Calculated properties

Compound  Space group  Method  Total magnetic moment per atom [μB/atom]
hexagonal NaLaAu2Sb2 (sodium lanthanum gold antimonide)  P-6m2  r2SCAN+rVV10  0.00